First-principles data

Cu$_{2}$BeSiS$_{4}$ (I$\bar{4}$2m, No. 121); r²SCAN, quasi-harmonic to first order; coefficient of linear thermal expansion parallel to c at 300 K from DFT with the r2SCAN functional 15.0 ppm/°C
Ta$_{2}$Ru$_{3}$RhB$_{4}$ (P1, No. 1); DFT-PBE; D$_{calc}$ 11.82 g/cm³; energy relative to competing phases 14 meV/atom; cohesive energy per atom 7.24 eV atom⁻¹; DOS at the Fermi level 0.78 per eV per atom
Mg$_{5}$Pd (P4/mmm, No. 123); DFT-r2SCAN; volume 20 Å³/atom
RbTlTe3 (Cm); r²SCAN+rVV10; magnetization M 0.0 μB per atom
Al$_{2}$TaO$_{4}$(PO$_{4}$) (I$\bar{4}$, No. 82); r²SCAN+rVV10; volume 19 Å³/atom
Li$_{4}$MnZr$_{2}$Br$_{12}$ (P$\bar{3}$1m, No. 162); a learned potential, quasi-harmonic to first order, on a structure that the potential relaxed and DFT didn't; α$_{L}$ (directional avg., 300 K, ML potential) 37.6 ppm/°C; mean Grüneisen constant at 300 K using a machine-learned force field 1.89; (∂P/∂T)_V at 300 K from a machine-learned interatomic potential 3.00 MPa/K; axial thermal expansivity along a at T = 300 K using a machine-learned force field 29.7 ppm/°C; linear thermal expansion coefficient along the b axis at 300 K from a machine-learned potential 29.7 ppm/°C; MLIP-predicted c-axis CTE at 300 K 53.2 ppm/°C
YAuAs$_{2}$ (P4/nmm, No. 129); r²SCAN+rVV10; volume 20 Å³/atom
RbZnP (P6$_{3}$/mmc, No. 194); r²SCAN+rVV10; calculated Kane parameter E$_{p}$ for the transition across the lowest direct bandgap 3.20 eV